{"formula": "YCo2B2", "sg": "I4/mmm", "case": "(116) surface, no spin", "xc": "r2SCAN", "work function [eV]": 3.7}